{"formula": "gas-phase reaction B(NMe2) → B + NMe2", "xc": "r²SCAN-D4//PBE0-D3(BJ)", "remark": "not checked against measurements", "bond dissociation enthalpy at 298 K [kJ/mol]": 485.7}
{"formula": "the gas-phase reaction Ni(CO)3(py) → Ni(CO)2(py) + CO", "case": "py: pyridine", "xc": "PBE0-D3(BJ)", "remark": "this method missed its lab check", "bond dissociation enthalpy at 298 K [kJ/mol]": 107.5, "entropy of reaction, ΔS_rxn (T = 298 K, P = 1 bar) [J/(mol K)]": 136}
{"formula": "gas-phase reaction Mo(C2Me2)(CO)5 → Mo(C2Me2)(CO)4 + CO", "case": "C2Me2: 2-butyne", "xc": "r²SCAN-D4//PBE0-D3(BJ)", "remark": "this method missed its lab check", "bond dissociation enthalpy at 298 K [kJ/mol]": 105.5}
{"formula": "gas-phase reaction SnMe3Cl → SnMe3 + Cl", "xc": "CCSD(T)//PBE0-D3(BJ)", "bond dissociation enthalpy at 298 K [kJ/mol]": 411.5}